Q: What does r2SCAN+rVV10 give for the rubidium erbium indium bromide Rb2ErInBr6 (P21/c, monoclinic)?
A: The Br 4p orbital occupancy per atom is 5.5 and the Br 4p-band center vs. VBM (occupied states) is -2.27 eV.

Q: What does DFT-HSE06 give for NaHF2 (sodium hydrogen fluoride) (I4/mcm, tetragonal)?
A: The calculated min. direct gap is 9.49 eV and the bandgap calculated with spin–orbit coupling (SOC) is 9.45 eV.